Task: estimate the r²SCAN result for rhombohedral La3ScO6 (No. 148).
Answer: electronic permittivity 4.10, ionic permittivity 14.1, refractive index 2.03, birefringence 0.035, reflectance below the gap 0.115 and electronic polarisability 20.0 Å³ per formula unit

Task: estimate the r²SCAN result for tetragonal niobium nitride (No. 109).
Answer: electronic permittivity 22.2, ionic permittivity 2.88, refractive index 4.71, birefringence 0.267, reflectance below the gap 0.422 and electronic polarisability 4.55 Å³ per formula unit